Computed values

* (100)-oriented ZrMnGe surface [I4/mmm], slab thickness = 11.3 Å: HSE work function 4.06 eV
* Al4Sb3P [P-43m]: r²SCAN lattice constant a 5.998 angstrom
* Mg2RhIn3 [Pmma], neutral Mg antisite on the Rh site, 24-atom host supercell: WC DOS near E_F (about ±0.4 eV) 0.320 states/eV per atom
* CaFe2C2 [Fddd]: PBEsol+DMFT calculated band gap E_g 0.00 eV
* Y5Sc3As2P6 [R-3m]: PET-OMAD-S (machine-learned potential) G_H 55.91 GPa, isotropic Young's modulus in the Voigt–Reuss–Hill (VRH) scheme 138.6 GPa, stiffness matrix element C11 158.7 GPa, stiffness matrix element C12 45.62 GPa, stiffness matrix element C13 61.93 GPa, stiffness matrix element C33 143.1 GPa
* Ba2YTaO6 [I4/m]: MACE-MPA-0 (machine-learned potential) ΔH_f -3.32 eV/atom
* Au2Ag7 [P-62m]: HSE12s DOS near E_F (about ±0.2 eV) 0.239 states/eV per atom
* (100)-oriented RhPt8Pd2 surface [C2/m], slab thickness = 20.3 Å: r²SCAN+SOC calculated band gap E_g 0.00 eV
* (100)-oriented Au2SnBi surface [Pmmn], slab thickness = 8.8 Å: WC surface formation energy 0.84 J m⁻²
* (010)-oriented In3Al2NP4 surface [Cm], slab thickness = 7.8 Å: HSE calculated band gap E_g 2.25 eV
* Ga6PAs4Sb [Pmm2], Te atom occupying an As lattice site (site 3 of 4), 1 out of 8: SCAN calculated energy separation between the highest filled and lowest empty states 0.000 eV
* (001)-oriented RbTlAu2I4 surface [I222], slab thickness = 8.7 Å: HISS+SOC calculated band gap E_g 3.51 eV
* InAu2SbBi2 [R3m], (11-20) surface, 4.7 Å film: GGA-PBEsol (remark: doubtful: the gap is so narrow that the bands may be crossed or inverted) calculated minimum direct band gap 0.133 eV
* Li3BrI2 [Imm2]: PET-MAD-S 1.6 (machine-learned potential) (remark: without LO-TO splitting) highest Γ-point phonon frequency 331 1/cm
* (100)-oriented Ag2SiSe3 surface [Cmc2_1], slab thickness = 18.0 Å: HSE calculated minimum direct band gap 2.009 eV
* (010)-oriented Co6Ga5Ge surface [Cmmm], slab thickness = 12.1 Å: r²SCAN magnetic moment 0.30 μ_B/atom
* Cu14ZnGe [Amm2], neutral Cu vacancy (site 4 of 7), 48-atom supercell, referenced to the pure elements: r²SCAN formation energy 1.01 eV
* TaMo3 [P4/nmm]: SCAN+rVV10 DOS near E_F (about ±0.2 eV) 0.399 states/eV per atom
* Sc3ZrSn2N2 [P3m1], Ti atom occupying a Zr lattice site, 1 out of 4: HSE DOS near E_F (about ±0.4 eV) 0.326 states/eV per atom
* Zr5C4N [C2/m], Ge substituting for C (site 2 of 2), 1 in 12: GGA-PBEsol DOS near E_F (about ±0.4 eV) 0.220 states/eV per atom
* MgZn7S8 [P3m1], neutral Zn vacancy (site 1 of 3), 32-atom supercell, referenced to the pure elements: PBEsol+D3 formation energy 4.26 eV
* (100)-oriented KAuTe2 surface [P4/mbm], slab thickness = 12.1 Å: LDA ionization potential (IP) 5.27 eV
* ZrTi3Pt4Pd8 [I4/mmm]: EAM (force field) volume 15.9 Å³/atom
* TiNiGe2 [P4/nmm], (100) surface, 11.0 Å film: r²SCAN DOS near E_F (about ±0.2 eV) 0.688 states/eV per atom
* (100)-oriented InGaN2 surface [Pmc2_1], slab thickness = 8.3 Å: GGA-PBEsol ionization potential (IP) 5.45 eV
* Rh4Bi3PS4 [R3]: MACE-MPA-0+D3(BJ) (machine-learned potential) transverse elastic wave velocity in the polycrystal 2.543 km s⁻¹, Debye temperature Θ_D from the average sound velocity 321.2 K
* CaMnAsH [P4/nmm]: SevenNet-l3i5 (machine-learned potential) stiffness matrix element C44 14.66 GPa, Poisson's ratio ν_H in the Hill approximation 0.284, speed of sound (longitudinal, polycrystalline) 3.783 km s⁻¹, transverse elastic wave velocity in the polycrystal 2.078 km s⁻¹, Debye temperature Θ_D from the average sound velocity 268.5 K
* graphite (carbon) [P6_3/mmc], substitutional Al dopant (site 1 of 2), 1 out of 48: LDA (remark: doubtful) total spin magnetic moment of the cell 0.004 μB, highest spin moment of any atom 0.000 μB
* PdNi3N [C2/m], neutral Ni vacancy (site 1 of 3), 30-atom host supercell: GGA-PBEsol DOS near E_F (about ±0.4 eV) 1.166 states/eV per atom
* Cd3PCl3 [Pm]: HSE12+SOC calculated width of the largest electronic gap close to E_F 2.449 eV, calculated energy separation between the highest filled and lowest empty states 2.449 eV [lab value: Cd3PCl3 (phase not stated): optical gap = 2.7 eV (UV-visible absorption)]
* Cu2Ga2Se3Te [C2], Zn atom occupying a Ga lattice site, 1 out of 8: r²SCAN lattice constant a 12.68 angstrom, b 5.687 angstrom, c-axis lattice parameter 5.706 angstrom, doped-site bond distance d_avg, averaged over the 4 nearest neighbours 2.491 angstrom, relative change in volume per atom -0.262 %
* (0001)-oriented TaNi3 surface [R-3m], slab thickness = 12.8 Å: HISS DOS near E_F (about ±0.2 eV) 0.297 states/eV per atom